tetragonal LaRhNiSnAs [P4/nmm, no. 129], (101)-oriented surface, film 11.9 angstroms in thickness; r2SCAN+rVV10; electronic DOS in a window of about ±0.2 eV centered on the Fermi energy: 0.625 states/eV per atom
trigonal CoAu3Al6 [P3m1, no. 156], (11-20)-oriented surface, film 8.5 angstroms in thickness; LDA; electronic DOS in a window of about ±0.2 eV centered on the Fermi energy: 0.325 states/eV per atom
Hf2Nb2CN3 [P2/m], (110) surface, 13.3 Å film; HISS; electronic DOS in a window of about ±0.2 eV centered on the Fermi energy: 0.250 states/eV per atom
Ti5TaN6 [C2/m], (010) surface, 9.0 Å film; r2SCAN+D3(BJ)-ATM+SOC; electronic DOS in a window of about ±0.2 eV centered on the Fermi energy: 0.384 states/eV per atom
tetragonal Ti2Ru3Al [P4/mmm, no. 123], (101)-oriented surface, film 8.6 angstroms in thickness; LDA (VWN); electronic DOS in a window of about ±0.2 eV centered on the Fermi energy: 0.500 states/eV per atom
Sc5Zn4Al [P4/mmm]; HSE06; electronic DOS in a window of about ±0.2 eV centered on the Fermi energy: 0.509 states/eV per atom
orthorhombic Y2PtSi [Amm2, no. 38], (010)-oriented surface, film 9.9 angstroms in thickness; r²SCAN; electronic DOS in a window of about ±0.2 eV centered on the Fermi energy: 0.776 states/eV per atom
orthorhombic CuSn2 [Pnma, no. 62], (100)-oriented surface, film 5.3 angstroms in thickness; HSEsol (remark: doubtful); electronic DOS in a window of about ±0.2 eV centered on the Fermi energy: 0.471 states/eV per atom
cubic PdCuZnAl [F-43m, no. 216], (110)-oriented surface, film 4.2 angstroms in thickness; BEEF-vdW (remark: doubtful: the k-mesh, or the interpolation on it, may be too coarse); electronic DOS in a window of about ±0.2 eV centered on the Fermi energy: 0.550 states/eV per atom
hexagonal YPd2Sn [P63/mmc, no. 194], (10-10)-oriented surface, film 7.8 angstroms in thickness; HISS; electronic DOS in a window of about ±0.2 eV centered on the Fermi energy: 0.575 states/eV per atom
orthorhombic HfTiBi [Pnma, no. 62], (001)-oriented surface, film 9.1 angstroms in thickness; PBEsol; electronic DOS in a window of about ±0.2 eV centered on the Fermi energy: 1.046 states/eV per atom
tetragonal Co2PtNiAl2 [P4mm, no. 99]; r²SCAN; electronic DOS in a window of about ±0.2 eV centered on the Fermi energy: 0.527 states/eV per atom; spin polarisation near the Fermi level: -18.34 %; max. atomic spin moment m_s: 1.657 Bohr magnetons
trigonal HfTa2NbN4 [P3m1, no. 156], (11-20)-oriented surface, film 7.5 angstroms in thickness; r²SCAN; electronic DOS in a window of about ±0.2 eV centered on the Fermi energy: 0.529 states/eV per atom
tetragonal Zr4Ru [I4/m, no. 87], (101)-oriented surface, film 12.1 angstroms in thickness; r2SCAN+SOC; electronic DOS in a window of about ±0.2 eV centered on the Fermi energy: 1.008 states/eV per atom
tetragonal TaAu2Cu [P4mm, no. 99], (110)-oriented surface, film 6.1 angstroms in thickness; PBEsol; electronic DOS in a window of about ±0.2 eV centered on the Fermi energy: 0.639 states/eV per atom
monoclinic Y3Cu2Zn4 [C2/m, no. 12], (001)-oriented surface, film 15.1 angstroms in thickness; HSE06; electronic DOS in a window of about ±0.2 eV centered on the Fermi energy: 0.648 states/eV per atom
trigonal MgY2S3 [P-3m1, no. 164]; r²SCAN (remark: doubtful); electronic DOS in a window of about ±0.2 eV centered on the Fermi energy: 0.243 states/eV per atom
TaNiGa, (110)-oriented slab, ca. 12 Å thick, outermost gallium exchanged for indium; HSE06; electronic DOS in a window of about ±0.2 eV centered on the Fermi energy: 0.405 states/eV per atom
monoclinic Sc6Te3SeS2 [C2/m, no. 12], (010)-oriented surface, film 17.4 angstroms in thickness; v2-sregTM; electronic DOS in a window of about ±0.2 eV centered on the Fermi energy: 0.663 states/eV per atom
AuNiBi2 [P-3m1], (10-10) surface, 11.3 Å film; HSE06; electronic DOS in a window of about ±0.2 eV centered on the Fermi energy: 0.336 states/eV per atom
tetragonal Sr2IrN2 [I4/mmm, no. 139]; r²SCAN; electronic DOS in a window of about ±0.2 eV centered on the Fermi energy: 0.659 states/eV per atom
Heusler TiPd2Al; r2SCAN+SOC; electronic DOS in a window of about ±0.2 eV centered on the Fermi energy: 0.795 states/eV per atom; average band velocity magnitude at E_F: 3.224 10⁵ m/s
tetragonal TiMoN [P4/nmm, no. 129]; r²SCAN; electronic DOS in a window of about ±0.2 eV centered on the Fermi energy: 0.563 states/eV per atom
rhombohedral Sc4PdNi3 [R-3m, no. 166], (10-10)-oriented surface, film 6.5 angstroms in thickness; LDA; electronic DOS in a window of about ±0.2 eV centered on the Fermi energy: 0.813 states/eV per atom
ScZrCoSi2 [C2/m], (001) surface, 8.2 Å film; HSEsol; electronic DOS in a window of about ±0.2 eV centered on the Fermi energy: 0.667 states/eV per atom
RuRh3, (100)-oriented slab, approximately 8 Å thick; PBEsol; electronic DOS in a window of about ±0.2 eV centered on the Fermi energy: 1.685 states/eV per atom
Mg5Sb [Cmmm]; r2SCAN+D3(BJ); electronic DOS in a window of about ±0.2 eV centered on the Fermi energy: 0.372 states/eV per atom
hexagonal TiIrPt [P63/mmc, no. 194], (10-10)-oriented surface, film 11.3 angstroms in thickness; optB88-vdW; electronic DOS in a window of about ±0.2 eV centered on the Fermi energy: 0.626 states/eV per atom
tetragonal Co4Cu [I4/m, no. 87], (110)-oriented surface, film 11.7 angstroms in thickness; r²SCAN; electronic DOS in a window of about ±0.2 eV centered on the Fermi energy: 0.779 states/eV per atom; spin polarisation near the Fermi level: -64.19 %; max. atomic spin moment m_s: 2.140 Bohr magnetons
Au2Cu, (001)-oriented slab, approximately 11 Å thick; HSE06 (remark: doubtful); electronic DOS in a window of about ±0.2 eV centered on the Fermi energy: 0.256 states/eV per atom
Ti3MoN2 [C2/m], (100) surface, 12.7 Å film; r²SCAN; electronic DOS in a window of about ±0.2 eV centered on the Fermi energy: 0.585 states/eV per atom
tetragonal CrRh [P4/mmm, no. 123], (110)-oriented surface, film 11.1 angstroms in thickness; PBEsol (remark: doubtful); electronic DOS in a window of about ±0.2 eV centered on the Fermi energy: 1.247 states/eV per atom; spin polarisation near the Fermi level: 12.58 %; max. atomic spin moment m_s: 2.592 Bohr magnetons